First-principles data

Task: estimate the transition-state theory on rev-vdW-DF2//r2SCAN+rVV10 result for the reaction MoCl5 → MoCl4* + Cl* at a full inhibitor layer of 1-hexene (bound by BuCHCH2 → C6H11* + ½ H2; 3.4 per nm²), less one molecule per cell, on clean W(110) (surface cell area 1.48 nm², p = 10 Pa) (remark: not checked against measurements; an unconfirmed saddle; the inhibitors move aside, over an unknown barrier; with estimated vibrations).
Answer: Arrhenius parameter E_a for the rate constant from the adsorbed state at 400 °C 0.16 eV, log10 of the surface reaction rate constant relative to the adsorbed state, k in s⁻¹, T = 400 °C 12.0, log10(k_rev/s⁻¹) at 400 °C 11.2 and log10 of forward reaction events per site per second at 400 °C, disregarding the reverse reaction 4.1

Task: estimate the transition-state theory on rev-vdW-DF2//r2SCAN+rVV10 result for the reaction [C5H9O2]* + Ru(EtCp)2 → EtCp* + [C5H9O2]Ru(EtCp) (Ru(EtCp)2 = bis(ethylcyclopentadienyl)ruthenium) at a full inhibitor layer of pivalic acid (bound by tBuCOOH + NH2* → C5H9O2* + NH3; 3.4 per nm²) on amorphous Si3N4 with surface densities of 4.3 NH2 and 4.3 NH per nm² (surface cell area 1.16 nm², p = 10 Pa) (remark: not checked against measurements; from a constrained structure, not a true saddle; its edge-sharing tetrahedra may be unusually reactive; one patch of a glass that a learned potential made; other bonds change too; the slab has a lower form; with estimated vibrations).
Answer: Arrhenius parameter E_a for the rate constant from the adsorbed state at 250 °C 9.11 eV, log10 of the surface reaction rate constant relative to the adsorbed state, k in s⁻¹, T = 250 °C -74.8 and log10 of the reaction probability per surface collision at 250 °C -88.6

Q: What does transition-state theory on optB88-vdW//r2SCAN+rVV10 give for the reaction O-H* + Ru(PhEt)(Et-chd) → O-Ru(PhEt)(Et-chd·H)* (Ru(PhEt)(Et-chd) = (1-ethyl-1,4-cyclohexadiene)(ethylbenzene)ruthenium) on amorphous SiO2 with 4.1 OH per nm² (1.45 nm² cell, gas at 10 Pa) (remark: r2SCAN+rVV10 missed its lab check on sticking probabilities; a higher saddle may lie on the way; a lower path may exist; an approximate top, which may be no true saddle; one patch of a glass that a learned potential made; the adsorbed and transition states count from slightly different forms of the surface; the slab has a lower form)?
A: The Arrhenius parameter E_a for the rate constant from the adsorbed state at 250 °C is 0.39 eV, the log10 of the surface reaction rate constant relative to the adsorbed state, k in s⁻¹, T = 250 °C is 8.9 and the log10 of forward reaction events per site per second at 250 °C, disregarding the reverse reaction is 4.1.

Task: estimate the transition-state theory on rev-vdW-DF2//r2SCAN+rVV10 result for the reaction Ru(EtCp)2 → C14H17Ru* + H* (by C-H scission; Ru(EtCp)2 = bis(ethylcyclopentadienyl)ruthenium) at a full inhibitor layer of trichloro(propyl)silane (bound by Si(nPr)Cl3 → SiC3H7Cl* + 2 Cl*; 1.3 per nm²) on clean Ru(0001) (surface cell area 1.57 nm², p = 10 Pa) (remark: not checked against measurements; from a constrained structure, not a true saddle; the inhibitors move aside, over an unknown barrier; with estimated vibrations).
Answer: Arrhenius parameter E_a for the rate constant from the adsorbed state at 250 °C 0.64 eV, log10 of the surface reaction rate constant relative to the adsorbed state, k in s⁻¹, T = 250 °C 6.9, log10(k_rev/s⁻¹) at 250 °C -0.7 and log10 of the reaction probability per surface collision at 250 °C 0.0

Task: estimate the transition-state theory on HSE06-D3(BJ)//r2SCAN+rVV10 result for the reaction Mo(CO)6 → Mo(CO)5* + CO at a full inhibitor layer of 1,3-dimethylimidazol-2-ylidene (bound by IMe → IMe*; 0.9 per nm²) on amorphous Al2O3 with 7.2 OH per nm² (1.11 nm² cell, gas at 10 Pa) (remark: not checked against measurements; one patch of a glass that a learned potential made; the slab has a lower form; with estimated vibrations).
Answer: Arrhenius parameter E_a for the rate constant from the adsorbed state at 250 °C 1.13 eV, log10 of the surface reaction rate constant relative to the adsorbed state, k in s⁻¹, T = 250 °C 1.7, log10(k_rev/s⁻¹) at 250 °C 6.2 and log10 of the reaction probability per surface collision at 250 °C -6.8

Q: What does transition-state theory on optB88-vdW//r2SCAN+rVV10 give for the reaction O-H* + SiMe3(OMe) → O-SiMe3* + MeOH (SiMe3(OMe) = methoxytrimethylsilane) on amorphous HfO2 surface with an OH density of 6.7 nm⁻² (surface cell area 1.19 nm², p = 10 Pa) (remark: r2SCAN+rVV10 missed its lab check on sticking probabilities; one patch of a glass that a learned potential made)?
A: The Arrhenius parameter E_a for the rate constant from the adsorbed state at 250 °C is 1.11 eV, the log10 of the surface reaction rate constant relative to the adsorbed state, k in s⁻¹, T = 250 °C is 1.0, the log10(k_rev/s⁻¹) at 250 °C is 3.4 and the log10 of the reaction probability per surface collision at 250 °C is -6.1.